HSE06 ΔSCF on r2SCAN+rVV10 geometries predicts that a surface Al atom (bonded to 3 N and F; 1.8 Å below the adsorbate-free surface's top heavy atom) beside intact adsorbed WF6 on AlN(0001) slab with three F adatoms per four first-layer Al atoms (1.00 nm⁻² coverage) (remark: its lab check passed, but had no case like this; the slab has an unscreened polarization field; the slab's own field lowers the top's lines by roughly 0.55 eV against the substrate's; a bond of the surface opens) has an Al 2p3/2 relative binding energy (substrate line set to zero) of 0.93 eV. PBEsol ΔSCF on r2SCAN+rVV10 geometries gives a surface Al atom (bonded to 3 O, and to C of the adsorbate; 0.2 Å below the adsorbate-free surface's top heavy atom) beside reacted GaMe3 (split into C2H6Ga (on O) and CH3 (on Al)) on clean amorphous Al₂O₃ surface (0.90 nm⁻² coverage) (remark: its lab check passed, but had no case like this; one small patch, and a learned potential made the glass; other products may be lower) an Al 2p3/2 relative binding energy (substrate line set to zero) of -0.90 eV.